Simulation summary

Compound; Space group; Functional; Result
tetragonal Re2BeSi3; No. 109; r2SCAN meta-GGA; "modulus of elasticity in shear 212 GPa; E 497 GPa"
orthorhombic Ti2Ru2Rh4B; No. 44; r2SCAN meta-GGA; "modulus of elasticity in shear 131 GPa; E 337 GPa"
hexagonal NbMoC2; No. 194; DFT (PBE); "modulus of elasticity in shear 147 GPa; E 382 GPa"
LiCuI2; P3m1; r²SCAN+rVV10; "modulus of elasticity in shear 9 GPa; E 24 GPa"
tetragonal NaRh6Zn4Sn; No. 139; r2SCAN meta-GGA; modulus of elasticity in shear 77 GPa
orthorhombic ScZnAl; No. 74; r2SCAN meta-GGA; "modulus of elasticity in shear 65 GPa; E 159 GPa"
orthorhombic EuPdGe; No. 62; r2SCAN meta-GGA; "modulus of elasticity in shear 32 GPa; E 85 GPa"
tetragonal KAuI2; No. 121; r²SCAN+rVV10; "modulus of elasticity in shear 4 GPa; E 11 GPa"
monoclinic Li3SbO4; No. 15; r2SCAN meta-GGA; "modulus of elasticity in shear 52.6 GPa; E 129 GPa"
2H-LiNbSe2; P63/mmc; r2SCAN meta-GGA; "modulus of elasticity in shear 50.3 GPa; E 122 GPa"
cubic Sc3GaC; No. 221; r2SCAN meta-GGA; "modulus of elasticity in shear 94 GPa; E 218 GPa"
tetragonal Zr4FeNi; No. 97; r2SCAN meta-GGA; "modulus of elasticity in shear 21 GPa; E 59 GPa"